First-principles data

## BaSrMgS2Br2 in Cmcm
PET-MAD-S 1.6 (machine-learned potential) results
bulk modulus: 40 GPa

## BaAlSnH in P3m1, V_{H} (q = 0), 36-atom cell, μi = μi(pure element)
r²SCAN results
remark: doubtful
defect formation energy: 0.86 eV

## Hf3N in P6322, V_{N} (q = 0), supercell of 24 atoms, under hafnium-rich conditions
r²SCAN results
defect formation energy: 0.18 eV

## MgZn7SSe7 in Cm, Cu substituting for Zn (site 5 of 5), 7.14% Cu
B1WC results
computed widest gap near the Fermi level: 1.689 eV
computed gap between filled and empty levels: 0.000 eV
net spin moment of the cell: 0.995 μB
largest spin moment on one atom: 0.223 μB

## (11-20)-oriented Y2SnC surface in P63/mmc, 9.0 Å thick
PET-OMat-S (machine-learned potential) results
surface energy: 1.01 J/m2

## Cd3Zn5O8 in Pm
GGA-PBEsol results
computed band gap: 0.00 eV

## double perovskite Ca2FeOsO6 in P21/c
HISS results
remark: doubtful: the run may have ended in a false, metastable or unconverged electronic or spin state
net moment: 0.60 μB/atom

## CrF5 in C2/c, Cl substituting for F (site 2 of 3), 1 in 30
HISS results
remark: doubtful
computed widest gap near the Fermi level: 2.187 eV